Computed values

1. OsAl intermetallic in Pm-3m, migration of the helium interstitial: r²SCAN+rVV10 on rescaled r²SCAN geometries (remark: not checked against measurements) classical energy barrier to three-dimensional migration (no ZPE) 0.64 eV, E<sub>m</sub> for 3D diffusion (incl. r2SCAN ZPE) 0.64 eV
2. In-Ga-O in the amorphous phase (In:Ga at. ratio 1:2), O atom (neighbours Ga at 1.88 Å (which has 4 O), Ga at 2.01 Å (5 O), In at 2.16 Å (5 O), In at 2.45 Å (5 O); 1.63 Å from the defect) at an O vacancy (charge +2; the missing O was bonded to 2 In and 1 Ga; nearest metals In at 2.1 Å, Ga at 2.2 Å, In at 2.5 Å, In at 2.9 Å and In at 3.1 Å): r²SCAN ΔSCF (remark: not checked against measurements; a learned potential made the glass; includes a lasting rearrangement of the glass; without the cell's charged background, about 0.2 eV higher per unit of positive charge) O 1s binding energy relative to the average for oxygen in the defect-free film 0.52 eV
3. antipolar orthorhombic (Pbca) ZrO2 with Mg on 3.12% of the cation sites and Ta on 6.25% of the cation sites, stress-free, one quasi-random Zr29Ta2MgO64 cell: r²SCAN+rVV10 (remark: not checked against measurements) smallest of the three pseudocubic lattice parameters 5.017 Å, second-longest pseudocubic lattice parameter 5.072 Å, longest pseudocubic lattice parameter 5.245 Å
4. silicon (001)-2x1 passivated with chlorine except at the sites involved, reaction F* + H* → HF(g) (recombinative desorption) at the two atoms of one dimer (Si-F and Si-H), in-plane supercell area of 2.36 nm²: transition-state theory on RPBE//r²SCAN+rVV10 (remark: r2SCAN+rVV10 missed its lab check on barriers; the products lie above the transition state; the saddle may be that of another motion) log₁₀[k(400 °C)/s⁻¹] for the barrier-crossing step -5.4, log₁₀[k(600 °C)/s⁻¹] for the barrier-crossing step -0.8, log₁₀[k(800 °C)/s⁻¹] for the barrier-crossing step 2.0, log₁₀[k(1000 °C)/s⁻¹] for the barrier-crossing step 4.0
5. gallium phosphide in F-43m, sodium interstitial at a coherent twin boundary (CTB) lying on (111), rotation-type twin boundary, +1 charge state, with respect to its preferred bulk site on the energetically favored side of the polar interface: PBEsol on rescaled r²SCAN geometries (VASP) (remark: not checked against measurements; uncertain by about 0.005 eV from the potential step across the fault) site energy at 0.1 Å from the fault center toward the anion face, next to 3 P and 3 Ga -0.520 eV
6. aluminum cluster (n = 5) on a bare GaN(10-10) substrate, lowest-energy isomer identified, without surface reaction: GGA-PBEsol (remark: the same calculation in r2SCAN+rVV10 missed its lab check; the intact adatom is only metastable) energy gain per atom on clustering of isolated adatoms (positive if clustering is favourable) 0.75 eV, adatom detachment energy (one atom, final state an isolated adatom) 1.01 eV
7. HZO in Pc, complex formed by an oxygen vacancy and zirconium-site lanthanum, O site, CN = 1 Hf + 2 Zr, ⟨d⟩ = 2.11 Å, M = 0 μB (q = +1) and 1 μB (q = 0): DD-r²SCAN (remark: such barriers missed their lab check, and real ones can be far lower) classical barrier to electron trapping by the defect in charge state +1, from configuration-coordinate curves 0.19 eV, electron capture barrier from Marcus theory (initial charge state +1) 0.18 eV
8. Ti substituting for Al at the coincidence interface of Al3Sc(111) with N-terminated WC-type TaN(0001), one solute atom per 0.87 nm², matched at 1:4 surface cells, rotated by 0°, TaN strained by -1.6% and -1.6%: r²SCAN (remark: not checked against measurements; an idealized interface, with no sites tried inside the TaN; a lower, rearranged form isn't counted; may not be fully relaxed; the conductor would break within itself first; the fracture surfaces are metastable) ΔE<sub>seg</sub> (substitutional site in bulk Al<sub>3</sub>Sc → TaN fracture surface, < 0 if bound) -3.78 eV